First-principles data

compound, symmetry, system, theory, result, experiment
CdI2, P-3m1, "sheet, 2 layers", rVV10, calculated band gap 2.1 eV, bulk CdI2 (phase not stated): band gap = 3.48 eV
HfIrSn, -, "film with its surfaces parallel to the (110) planes, ~9 Å thick, outermost Ir replaced by Ru", BEEF-vdW, density of states within about 0.2 eV of the Fermi level 0.868 states/eV per atom, -
Pt7Al, Fm-3m, "Hg substituting for Al, 1 in 4", hybrid DFT (HSE06), density of states within about 0.4 eV of the Fermi level 0.767 states/eV per atom, -
(100) Ni3Fe surface, P4/nmm, film thickness 4.9 Å, r2SCAN+rVV10, calculated band gap 0.0 eV, -